Task: estimate the the RPA on the volume (on r2SCAN's orbitals) result for Cu2NbSbO6 in C2/m.
Answer: RPA atomic volume 13.54 A^3/atom

Task: estimate the r²SCAN result for tetragonal GaGeRuO₆ in P4₂nm, #102.
Answer: E_form -1.57 eV/atom

Task: estimate the G0W0 from r2SCAN result for triclinic Rb₄Ti₂NH₂OF₁₅ in P1, #1 (start: r²SCAN).
Answer: smallest direct quasiparticle gap from G0W0 on top of r2SCAN 7.15 eV and Eg,dir − Eg (G0W0 on r2SCAN) 0.00 eV

Q: What does r²SCAN give for trigonal Nb₂VN₃ in P-3m1, #164?
A: The maximum atomic magnetic moment μ_max is 1.30 Bohr magnetons, the μ_0M_s is 0.00 T and the absolute DOS spin polarization at EF is 0.00 %.

Task: estimate the r²SCAN result for tetragonal Zr₄TaWTc₄C₅ in P4mm, #99.
Answer: net magnetic moment μ 0.00 μB/atom

Task: estimate the r²SCAN result for WMo2N in Pmma.
Answer: net magnetic moment μ 0.00 μB/atom

Task: estimate the r2SCAN+rVV10 result for trigonal ScIn₅S₄ in P-3, #147.
Answer: theoretical band gap 0.00 eV

Q: What does HSE give for monoclinic TlBaF₅ in C2/c, #15?
A: The theoretical band gap is 4.98 eV.

Task: estimate the r2SCAN+rVV10 result for monoclinic PtHfIrO₆ in P2₁/c, #14.
Answer: E_form -1.80 eV/atom

Task: estimate the r²SCAN result for orthorhombic LaNbSn₂ in Cmcm, #63.
Answer: density ρ 7.13 g cm⁻³, formation energy ΔEcp relative to the most competing phases 67 meV per atom, atomisation energy per atom 4.76 eV/atom and DOS at the Fermi level 0.54 per eV per atom

Task: estimate the r²SCAN result for orthorhombic LiCuMn₃Te₄ in Pna2₁, #33.
Answer: largest altermagnetic splitting between spin-up and spin-down bands 0.31 eV, average altermagnetic spin splitting 0.082 eV and E(lowest non-altermagnetic order) − E(lowest altermagnetic order) 12.8 meV per magnetic atom

Q: What does r2SCAN+U give for Cu2CoScO5 in Pc?
A: The net magnetic moment μ is 0.00 μB/atom.